Simulation summary

Within rev-vdW-DF2, Pd3Zn [P6_3/mmc] (remark: doubtful) is found to have a density of states within about 0.4 eV of the Fermi energy of 0.856 states/eV per atom.

Within PBEsol, Au substituting for Pd in PdAs2 [Pa-3] (1 out of 8) is found to have a density of states within about 0.4 eV of the Fermi energy of 0.259 states/eV per atom.

P substituting for Ge in Sn2CGe [R3m] (x_P = 14.3%) was studied in r2SCAN, where its density of states within about 0.4 eV of the Fermi energy equals 0.173 states/eV per atom.

B substituting for C in TaNbCN [P3m1] (1 out of 9) was studied in PBEsol, where its density of states within about 0.4 eV of the Fermi energy equals 0.385 states/eV per atom.